| compound | system | functional | remark | NQCC C_Q for ¹⁷O [MHz] |
|---|---|---|---|---|
| amorphous indium-gallium oxide (2:1 In:Ga) | O atom (bonded to 2 In and 1 Ga; 3.19 Å from the defect) at interstitial H (charge -1; as a hydroxyl; nearest metals Ga at 2.4 Å, In at 2.5 Å, In at 2.6 Å, In at 2.6 Å and In at 2.9 Å) | LAK on r2SCAN geometries | such values missed their lab check; a learned potential made the glass; it may ionize in a larger cell; metals trap two of the electrons, and in HSE06 such forms are almost never as stable as charge +1 | 4.47 |
| amorphous indium-zinc oxide (5:1 In:Zn) | O atom (bonded to 2 In and 1 Zn; 3.86 Å from the defect) at an O vacancy (charge +2; the missing O was bonded to 3 In; nearest metals In at 1.9 Å, In at 2.0 Å, In at 2.2 Å, In at 3.7 Å and In at 3.9 Å) | LAK on r2SCAN geometries | such values missed their lab check; a learned potential made the glass | 4.16 |